First-principles data

According to DFT (r2SCAN), rhombohedral CaZrN₂ [R3̄m, no. 166] has a modulus of elasticity in shear of 133 GPa and a Young's modulus E of 319 GPa. At the r2SCAN+rVV10 level, orthorhombic Rb₂SiAs₂ [Ibam, no. 72] shows a modulus of elasticity in shear of 9 GPa and a Young's modulus E of 25 GPa. According to r2SCAN+U, Cu11Mn13O32 [C2/m] has a modulus of elasticity in shear of 55 GPa and a Young's modulus E of 148 GPa. At the DFT (r2SCAN) level, Pt2Bi3 [P63/mmc] shows a modulus of elasticity in shear of 22 GPa and a Young's modulus E of 63 GPa. According to r2SCAN+U, MgO has a modulus of elasticity in shear of 135 GPa and a Young's modulus E of 319 GPa. When it is measured, the shear modulus is 131 GPa (periclase, 298 K, VRH aggregate from single-crystal moduli) and the Young's modulus is 332 GPa (polycrystal). At the DFT (r2SCAN) level, monoclinic TiNb₂C₃ [C2/m, no. 12] shows a modulus of elasticity in shear of 212 GPa and a Young's modulus E of 514 GPa. According to DFT (r2SCAN), orthorhombic Ti₃H₂ [Immm, no. 71] has a modulus of elasticity in shear of 44 GPa and a Young's modulus E of 118 GPa. According to DFT (r2SCAN), tetragonal LaPd₂GeSb [P4/nmm, no. 129] has a modulus of elasticity in shear of 36 GPa and a Young's modulus E of 97 GPa. At the DFT-PBEsol level, NbCoB2 [Pnma] shows a modulus of elasticity in shear of 186 GPa and a Young's modulus E of 462 GPa. According to r2SCAN+rVV10, K2CN2 [C2/m] has a modulus of elasticity in shear of 15 GPa and a Young's modulus E of 39 GPa. At the DFT (r2SCAN) level, tetragonal ordered ZnSe₀.₂S₀.₈ [I4̄m2, no. 119] shows a modulus of elasticity in shear of 34 GPa and a Young's modulus E of 90 GPa. According to r2SCAN+rVV10, BaZn(CO3)2 [R-3] has a modulus of elasticity in shear of 27 GPa and a Young's modulus E of 74 GPa. According to DFT (r2SCAN), trigonal Ca₂SeBr₂ [P3̄m1, no. 164] has a modulus of elasticity in shear of 10 GPa and a Young's modulus E of 24 GPa. At the DFT (r2SCAN) level, monoclinic Ta₂BeSi [P2₁/m, no. 11] shows a modulus of elasticity in shear of 150.5 GPa and a Young's modulus E of 366 GPa. At the DFT (r2SCAN) level, tetragonal FeCo₅Ga₄ [P4/mmm, no. 123] shows a modulus of elasticity in shear of 96 GPa and a Young's modulus E of 246 GPa. At the DFT (r2SCAN) level, hexagonal Gd₆NiTe₂ [P6̄2m, no. 189] shows a modulus of elasticity in shear of 26 GPa and a Young's modulus E of 67 GPa. According to DFT (r2SCAN), SC16 GaAs [Pa-3] has a modulus of elasticity in shear of 52 GPa and a Young's modulus E of 124 GPa. Measurements on GaAs (F-43m) find a shear modulus of 46.6 GPa. Measurements on GaAs (zincblende, F-43m) find a Young's modulus of 120 GPa. According to DFT (r2SCAN), monoclinic ordered Ba₁.₅Sr₀.₅NF [Cm, no. 8] has a modulus of elasticity in shear of 24 GPa and a Young's modulus E of 62 GPa. According to DFT (r2SCAN), Mn3Co8Si5 [Pm-3m] has a modulus of elasticity in shear of 128 GPa and a Young's modulus E of 326 GPa. At the DFT (r2SCAN) level, orthorhombic BiInO₄ [Cmmm, no. 65] shows a modulus of elasticity in shear of 65 GPa and a Young's modulus E of 172 GPa. At the DFT (r2SCAN) level, cubic Fe₃Ir₁₃ [Im3̄m, no. 229] shows a modulus of elasticity in shear of 185 GPa and a Young's modulus E of 465 GPa. At the DFT (r2SCAN) level, rhombohedral BiNi₂ScO₆ [R3, no. 146] shows a modulus of elasticity in shear of 76 GPa and a Young's modulus E of 199 GPa. At the DFT (r2SCAN) level, KI [Fm-3m] shows a modulus of elasticity in shear of 7 GPa and a Young's modulus E of 17 GPa. Measurements on it find a shear modulus of 6.21 GPa and a Young's modulus of 14 GPa. At the DFT (r2SCAN) level, monoclinic SrMg₃GeN₄ [Cm, no. 8] shows a modulus of elasticity in shear of 70 GPa and a Young's modulus E of 175 GPa. At the DFT (r2SCAN) level, rhombohedral Ta₂Cu₂Be₁₅ [R3̄m, no. 166] shows a modulus of elasticity in shear of 147 GPa and a Young's modulus E of 336 GPa. At the r2SCAN+U level, ErCrO3 [Pnma] shows a modulus of elasticity in shear of 109 GPa and a Young's modulus E of 279 GPa. According to r2SCAN+rVV10, cadmium thiogallate (CdGa₂S₄) has a modulus of elasticity in shear of 23 GPa and a Young's modulus E of 60 GPa. At the DFT (r2SCAN) level, Ta [Im-3m] shows a modulus of elasticity in shear of 66 GPa and a Young's modulus E of 180 GPa. When it is measured, the shear modulus is 70 GPa and the Young's modulus is 185 GPa (bcc). According to DFT (r2SCAN), cubic LiCa₄B₃N₆ [Im3̄m, no. 229] has a modulus of elasticity in shear of 53 GPa and a Young's modulus E of 132 GPa. According to DFT (r2SCAN), orthorhombic Ca₂Al₂O₅ [Ima2, no. 46] has a modulus of elasticity in shear of 85 GPa and a Young's modulus E of 217 GPa. At the DFT (r2SCAN) level, tetragonal Ti₃O₄ [I4/mmm, no. 139] shows a modulus of elasticity in shear of 121 GPa and a Young's modulus E of 310 GPa. According to DFT (r2SCAN), monoclinic Sr₆Y₂Ga₄O₁₅ [P2/c, no. 13] has a modulus of elasticity in shear of 47 GPa and a Young's modulus E of 121 GPa.